crystal	symmetry	system	method	mean distance to the nearest neighbour [Å]	distance between the film's outermost nuclei [Å]	shortest distance between two atoms [Å]
HgZn4STe4(11-20) surface	R3m	8.5-Å-thick slab	HSE06	2.540	7.530	2.277
MgCo3Al2	P4/mmm	(110) surface, 8.1 Å film	PBEsol	2.429	6.756	2.325